DFT results

* Sc-substituted wurtzite GaN (16.7% cation-site substitution), (0001) film at +1% biaxial strain, one quasi-random Ga40Sc8N48 cell: LDA (remark: not checked against measurements) thickness coupling coefficient kt² 6.5 %
* Sc-substituted wurtzite AlN (41.7% cation-site substitution), (0001) film at -3% biaxial strain, one quasi-random Al28Sc20N48 cell: r2SCAN+rVV10 (remark: this method missed its lab check) thickness coupling coefficient kt² 9.1 %
* wurtzite-type GaN with calcium substituted on 8.33% and titanium on 8.33% of the cation sites, stress-free, one quasi-random Ga40Ca4Ti4N48 cell: LDA (remark: not checked against measurements) thickness coupling coefficient kt² 3.8 %
* B-substituted wurtzite Al₀.₇₅Sc₀.₂₅N (12.5% cation-site substitution), stress-free, one quasi-random Al30Sc12B6N48 cell: r2SCAN+rVV10 (remark: this method missed its lab check) thickness coupling coefficient kt² 21.3 %